Simulation summary

V2MoGe in Ama2, on the lattice of V2MoSi | GGA-PBEsol | spectral reflectance at 589 nm: 61.65 % | n(589 nm): 4.354 | imaginary part of the refractive index at 589 nm: 4.092 | n(193 nm): 1.668 | imaginary part of the refractive index at 193 nm: 2.509
GaSb3S3Te3 in Pm, -1.5% uniaxial strain along [010] | MS-B86bl | spectral reflectance at 589 nm: 54.65 % | n(589 nm): 4.533 | n(193 nm): 1.259 | imaginary part of the refractive index at 193 nm: 1.764
TiSnPtSe6 in P3m1, ε = +2% along [1-100], all other strain components zero | r²SCAN+D3(BJ) | spectral reflectance at 589 nm: 44.19 % | n(589 nm): 3.770 | imaginary part of the refractive index at 589 nm: 2.066 | n(193 nm): 2.260 | imaginary part of the refractive index at 193 nm: 2.014
TaNbNi in P4/nmm | r²SCAN | spectral reflectance at 589 nm: 60.30 % | n(589 nm): 3.606 | imaginary part of the refractive index at 589 nm: 3.888 | n(193 nm): 1.311 | imaginary part of the refractive index at 193 nm: 2.915
Ta6GaSi in P-6m2 | WC | spectral reflectance at 589 nm: 56.62 % | n(589 nm): 3.627 | imaginary part of the refractive index at 589 nm: 3.469 | n(193 nm): 1.818 | imaginary part of the refractive index at 193 nm: 2.700
CuAl3In2Se8 in P-4 | evGW0@r²SCAN | spectral reflectance at 589 nm: 21.34 % | n(589 nm): 2.701 | imaginary part of the refractive index at 589 nm: 0.192 | n(193 nm): 2.592 | imaginary part of the refractive index at 193 nm: 1.688
CuBi2S3F in P21/m | GGA-PBEsol | spectral reflectance at 589 nm: 47.77 % | n(589 nm): 4.109 | imaginary part of the refractive index at 589 nm: 2.317 | n(193 nm): 1.370 | imaginary part of the refractive index at 193 nm: 1.970
Rb2SnClBr5 in I4mm | r²SCAN | spectral reflectance at 589 nm: 10.94 % | n(589 nm): 1.988 | imaginary part of the refractive index at 589 nm: 0.010 | n(193 nm): 1.895 | imaginary part of the refractive index at 193 nm: 0.728
ZrCoPtAl in F-43m | r²SCAN | spectral reflectance at 589 nm: 50.18 % | n(589 nm): 4.879 | imaginary part of the refractive index at 589 nm: 2.147 | n(193 nm): 2.117 | imaginary part of the refractive index at 193 nm: 2.457
Hf3In in P63/mmc | LAK | spectral reflectance at 589 nm: 47.93 % | n(589 nm): 2.887 | imaginary part of the refractive index at 589 nm: 2.659 | n(193 nm): 1.635 | imaginary part of the refractive index at 193 nm: 1.977
Hf3Mn2Ag in P4/mmm, external pressure of 15 GPa | r²SCAN | spectral reflectance at 589 nm: 50.18 % | n(589 nm): 3.658
LiCoN in Pmn21, under biaxial strain of +3% in the (010) plane | r²SCAN | spectral reflectance at 589 nm: 55.92 % | n(589 nm): 3.195 | imaginary part of the refractive index at 589 nm: 3.376 | n(193 nm): 1.682 | imaginary part of the refractive index at 193 nm: 1.558
BeMg2Te3 in Cmc21 | HSE06+BSE | spectral reflectance at 589 nm: 22.32 % | n(589 nm): 2.791
AgCu3 in P4/nmm | GGA-PBEsol | spectral reflectance at 589 nm: 70.87 % | n(589 nm): 1.175 | imaginary part of the refractive index at 589 nm: 3.377 | imaginary part of the refractive index at 193 nm: 1.562
stannite Cu2HgSnSe4 in I-42m, +2.4% biaxial strain in the (001) plane | GGA-PBEsol | spectral reflectance at 589 nm: 29.29 % | n(589 nm): 2.869 | imaginary part of the refractive index at 589 nm: 1.123 | n(193 nm): 1.877 | imaginary part of the refractive index at 193 nm: 1.964
AgCu5P in P4/mmm | GGA-PBEsol | spectral reflectance at 589 nm: 64.19 % | n(589 nm): 1.920 | imaginary part of the refractive index at 589 nm: 3.594 | n(193 nm): 1.238 | imaginary part of the refractive index at 193 nm: 1.650
TaCu5 in C2/m | GGA-PBEsol | spectral reflectance at 589 nm: 59.94 % | n(589 nm): 2.632 | imaginary part of the refractive index at 589 nm: 3.618 | n(193 nm): 1.428 | imaginary part of the refractive index at 193 nm: 2.056
TiAlO3 in Pnma | GGA-PBEsol | spectral reflectance at 589 nm: 12.06 % | n(589 nm): 2.039 | imaginary part of the refractive index at 589 nm: 0.197 | n(193 nm): 2.426 | imaginary part of the refractive index at 193 nm: 1.323
YNi2O6 in P-31m | GGA-PBEsol | spectral reflectance at 589 nm: 36.94 % | n(589 nm): 3.333 | imaginary part of the refractive index at 589 nm: 1.538 | n(193 nm): 1.677 | imaginary part of the refractive index at 193 nm: 1.095
anatase titanium dioxide, -1% uniaxial strain parallel to [100] | GGA-PBEsol (remark: doubtful: two programs disagree under PBEsol) | spectral reflectance at 589 nm: 22.01 % | imaginary part of the refractive index at 193 nm: 0.889
Ca2CoO3 in C2/m | GGA-PBEsol (remark: not the ground state) | spectral reflectance at 589 nm: 21.77 % | n(589 nm): 2.745 | imaginary part of the refractive index at 589 nm: 0.104 | n(193 nm): 1.914 | imaginary part of the refractive index at 193 nm: 0.921
ThCuPO in P4/nmm | BEEF-vdW | spectral reflectance at 589 nm: 44.93 % | n(589 nm): 4.511 | imaginary part of the refractive index at 589 nm: 1.548 | n(193 nm): 2.033 | imaginary part of the refractive index at 193 nm: 2.114
MgHg3S2Se2 in R3m | GGA-PBEsol | spectral reflectance at 589 nm: 27.70 % | n(589 nm): 3.027 | imaginary part of the refractive index at 589 nm: 0.728 | n(193 nm): 2.139 | imaginary part of the refractive index at 193 nm: 1.681
MgNbCo4Ga2 in P4/mmm | r²SCAN | spectral reflectance at 589 nm: 52.47 % | n(589 nm): 4.185 | n(193 nm): 1.855 | imaginary part of the refractive index at 193 nm: 2.079